We ran r2SCAN meta-GGA on DyPtGa (Pnma, no. 62) and found that its unscreened plasma energy of free electrons is 4.18 eV, its least unscreened plasma energy over polarisations is 3.42 eV, its lowest plasmon is 14.54 eV, its plasmonic quality −ε1/ε2 at 633 nm is 0.18, its sunlight absorbed by an opaque piece is 41 % and its daylight through a 10 nm film is 36 %.

We ran r2SCAN meta-GGA on Y2Ag (Cmcm, no. 63) and found that its unscreened plasma energy of free electrons is 3.22 eV, its least unscreened plasma energy over polarisations is 2.30 eV, its lowest plasmon is 11.23 eV, its plasmonic quality −ε1/ε2 at 633 nm is 0.11, its sunlight absorbed by an opaque piece is 42 % and its daylight through a 10 nm film is 31 %.

We ran r2SCAN meta-GGA on La3InGa2 (P4/mmm, no. 123) and found that its unscreened plasma energy of free electrons is 3.28 eV, its least unscreened plasma energy over polarisations is 2.87 eV, its lowest plasmon is 12.15 eV, its plasmonic quality −ε1/ε2 at 633 nm is 0.12, its sunlight absorbed by an opaque piece is 37 % and its daylight through a 10 nm film is 19 %.

When Hf3CoAl3Si2 (P-62m, no. 189) is calculated with r2SCAN meta-GGA, the unscreened plasma energy of free electrons is 3.07 eV, the least unscreened plasma energy over polarisations is 2.77 eV, the lowest plasmon is 18.34 eV, the sunlight absorbed by an opaque piece is 46 %, the daylight through a 10 nm film is 19 % and the width of hyperbolic range is 0.00 eV.